According to r2SCAN, Ir₄Si₄Sr₃ in #71 has a real part of the dielectric constant at a wavelength of 633 nm of -1.4 and an imaginary part of the relative permittivity at 633 nm of 18.